First-principles data

At the HSE06 level, interstitial H (H_i) in kermesite (antimony oxysulfide) shows a transition level above valence band (+1/0) of 1.94 eV and a transition level below conduction band (+1/0) of 0.01 eV.